First-principles data

We ran r²SCAN+rVV10 on a surface Pt atom (bonded to 9 Pt, and to Br of the adsorbate; level with the adsorbate-free surface's top heavy atom; one of 3 alike) beside reacted HBr (split into Br (on Pt) and H (on Pt)) on bare Pt(111) (coverage 0.94 per nm²) (remark: other products may be lower) and found that its lower end of the Pt–Pt bond-length range is 2.68 Å, its largest bonded Pt–Pt distance is 2.99 Å and its substrate–adsorbate bond distance d(Pt–Br) is 2.57 Å. We ran RPBE on IrSi (#62) (MnP-type phase, cell edges b < a < c, stretched along [001] with zero transverse and shear stresses) (remark: not checked against measurements) and found that its engineering strain corresponding to the ideal tensile strength is 16.2 %. We ran LAK on r²SCAN geometries on an In atom (bonded to 5 O; 3.30 Å from the defect) at an O vacancy (charge +2; the missing O was bonded to 2 In and 1 Zn; nearest metals Zn at 2.3 Å, In at 2.5 Å, In at 2.9 Å, Zn at 3.2 Å and In at 3.2 Å) in amorphous In-Zn oxide (In:Zn = 5:1) (remark: such values missed their lab check, which had only other elements; a learned potential made the glass) and found that its ¹¹⁵In NMR quadrupolar coupling parameter C_Q is 124 MHz. When the surface reaction SiH2SiH2(a) → 2 SiH2(a) on Si-terminated Mo3Si (110) precovered with 4.4 Cl per square nanometre (periodic surface cell of 1.35 square nanometres) is calculated with optB88-vdW//rev-vdW-DF2 (remark: the same calculation in rev-vdW-DF2 missed its lab check on clean surfaces' barriers; the barrier may be too high, as the path starts above the reactants' lowest state; no saddle was found on the path), the activation energy along the proposed path, from the adsorbed reactant is 0.52 eV, the proposed-path E_max relative to infinitely separated product adsorbates is 0.96 eV and the change in energy of the proposed path's highest point on going from the clean to the covered surface, both measured from the gas is -0.35 eV. When the etch step *PH2 + *PH → *P + PH3(g) (PH3 forming from PH2 and a neighbouring PH; once the site has reacted with 3 HBr) on InP(110) at zero adsorbate coverage (in-plane supercell area: 1.47 nm2) is calculated with r²SCAN+rVV10 (remark: not checked against measurements; the initial surface may have a lower form; the reference surface relaxed to a lower form), the ΔE_rxn before desorption of the products is 0.64 eV. When an N atom (in C8H24N4Ta; bonded to 2 C and Ta; N-C 1.44 Å, N-Ta 2.07 Å) of reacted Ta(NMe2)5 (split into C8H24N4Ta (on Ru) and C2H6N (on Ru)) on clean (0001) surface of ruthenium (adsorbed at an areal density of 0.99/nm²) is calculated with RPBE ΔSCF on r²SCAN+rVV10 geometries (remark: not checked against measurements; other products may be lower; the hole is probably overscreened in this small cell; a charge-transfer final state, so the main line may lie higher), the core-level N 1s binding-energy shift (relative to N bonded to 2 C and Ta in gaseous Ta(NMe2)5, a mean over 5 such atoms, after adding the adsorbate-free surface's work function) is 0.02 eV. When Si on N's site next to Ti on Si's site in β-Si3N4 (P63/m) (charge +3, spin 1, on the N site with 3 Si at a mean 1.74 Å, about Cs symmetry, nucleus: Si with 4 N at 1.67 to 1.88 Å and 1 Si at 2.50 Å, 2.95 Å from the atom with the most spin) is calculated with DD-PBE0 on HSE06 geometries, the atomic spin population (Voronoi partitioning) is 0.003 electrons. We ran optB88-vdW//rev-vdW-DF2 on the reaction Si2H6* → SiH3SiH2* + H* on Si-terminated tetragonal WSi2(112) precovered with 18.5 W per nm² (1.24 nm² cell) (remark: the same calculation in rev-vdW-DF2 missed its lab check on clean surfaces' barriers; the surface itself rearranges; the layer is metastable; no saddle, as the path falls straight to the products; a reactant or product has no intact minimum; further bonds break past the saddle) and found that its Ea,app along the proposed path (gas-phase reactant as reference) is -4.23 eV.